{"compound": "Si8GeCSn6", "space_group": "Amm2, No. 38", "method": "SCAN", "remark": "doubtful: it includes the strain energy of another functional's geometry", "Si4GeSn3–Si4CSn3 mixing energy (Pmm2 endmembers as reference) [meV per atom]": -5.155}